DFT results

Task: estimate the DFT-LDA result for rhombohedral BiSbS<sub>3</sub> (space group R3m, No. 160).
Answer: energy of formation 0.08 eV per atom

Task: estimate the GGA-PBE result for rhombohedral ordered Mg<sub>0.2</sub>Zn<sub>0.8</sub>O (space group R-3m, No. 166).
Answer: energy of formation -1.58 eV per atom

Q: What does PW91 give for hexagonal LuAl<sub>3</sub>C<sub>3</sub> (lutetium aluminum carbide) (space group P6<sub>3</sub>/mmc, No. 194) (remark: doubtful: it includes the strain energy of another functional's geometry)?
A: The energy of formation is -0.41 eV per atom.

Task: estimate the rSCAN result for TiP-type HfP (space group P63/mmc) (remark: doubtful: it includes the strain energy of another functional's geometry).
Answer: energy of formation -1.46 eV per atom

Q: What does GGA-PBEsol give for Bi2InGaO6 (space group P-6m2)?
A: The energy of formation is -1.47 eV per atom.

Task: estimate the MACE-MPA-0 (machine-learned potential) result for theta-Ni2Si (space group P63/mmc).
Answer: energy of formation -0.50 eV per atom
Measurements on Ni2Si (anti-PbCl2 type, low-temperature form, Pnma) find a formation enthalpy of -132 kJ/mol (298 K).

Task: estimate the DFT-LDA result for NbMo3S8 (space group P-6m2) (remark: doubtful: it includes the strain energy of another functional's geometry).
Answer: energy of formation -1.12 eV per atom

Task: estimate the PET-OMAD-S (machine-learned potential) result for rhombohedral Ga<sub>4</sub>Al<sub>3</sub>P<sub>7</sub> (gallium aluminum phosphide) (space group R3m, No. 160) (R3m configuration, 14% heteroatomic pairs).
Answer: energy of formation -0.47 eV per atom

Q: What does DFT-LDA give for trigonal PbGe<sub>3</sub> (lead germanide) (space group P3m1, No. 156)?
A: The energy of formation is 0.17 eV per atom.

Q: What does PBE+D3(BJ) give for LiNbNCl (space group P-6m2)?
A: The energy of formation is -0.96 eV per atom.

Task: estimate the GGA-PBE result for monoclinic HfCo<sub>2</sub>NiSi<sub>4</sub> (hafnium cobalt nickel silicide) (space group Pm, No. 6).
Answer: energy of formation -0.37 eV per atom

Task: estimate the PBE+D3(BJ) result for rhombohedral ZnSiN<sub>2</sub> (space group R-3m, No. 166).
Answer: energy of formation -0.49 eV per atom

Task: estimate the SCAN result for trigonal MoFeP<sub>2</sub> (molybdenum iron phosphide) (space group P-3m1, No. 164).
Answer: energy of formation -0.43 eV per atom

Task: estimate the r²SCAN result for tetragonal TiMoRu<sub>3</sub>Co<sub>3</sub> intermetallic (space group P4mm, No. 99).
Answer: energy of formation -0.03 eV per atom

Task: estimate the GGA-PBEsol result for rhombohedral LiPd<sub>4</sub>CuAl<sub>2</sub> intermetallic (space group R-3m, No. 166).
Answer: energy of formation -0.72 eV per atom

Q: What does r²SCAN give for tetragonal Pb<sub>2</sub>ZrNbO<sub>6</sub> (lead zirconium niobium oxide) (space group P4/mmm, No. 123) (P4/mmm starting geometry)?
A: The energy of formation is -2.45 eV per atom.

Task: estimate the DFT-LDA result for cubic ScPb<sub>2</sub>TaO<sub>6</sub> (space group Fm-3m, No. 225).
Answer: energy of formation -2.73 eV per atom

Q: What does r²SCAN give for orthorhombic CuAlSn<sub>2</sub>O<sub>6</sub> (copper aluminum tin oxide) (space group Pmm2, No. 25) (remark: doubtful: it includes the strain energy of another functional's geometry)?
A: The energy of formation is -1.60 eV per atom.

Task: estimate the GGA-PBEsol result for Cu3Mn3PSb2 (space group P3m1).
Answer: energy of formation 0.17 eV per atom

Task: estimate the GGA-PBEsol result for Zr3NbN4 (space group Cmmm).
Answer: energy of formation -1.74 eV per atom

Q: What does GGA-PBE give for monoclinic Y<sub>2</sub>HfSiO<sub>7</sub> (space group Cm, No. 8)?
A: The energy of formation is -3.38 eV per atom.

Q: What does PET-MAD-S 1.6 (machine-learned potential) give for trigonal Ti<sub>4</sub>SSe<sub>6</sub>Te (space group P3m1, No. 156) (remark: doubtful: it includes the strain energy of another functional's geometry)?
A: The energy of formation is -1.25 eV per atom.

Q: What does PW91 give for tetragonal Ba<sub>2</sub>HfS<sub>4</sub> (barium hafnium sulfide) (space group I4/mmm, No. 139) (remark: doubtful: it includes the strain energy of another functional's geometry)?
A: The energy of formation is -1.98 eV per atom.

Q: What does GGA-PBEsol give for tetragonal BaSrPb<sub>2</sub>O<sub>6</sub> (barium strontium lead oxide) (space group P4/mmm, No. 123)?
A: The energy of formation is -1.73 eV per atom.